Computed values

- cubic Na$_2$S: PBEsol lattice thermal conductivity at 300 K, averaged over x, y and z 5.758 W/(m·K), isotropic average of the lattice thermal conductivity tensor at 300 K in the absence of isotopic disorder 5.774 W/(m·K)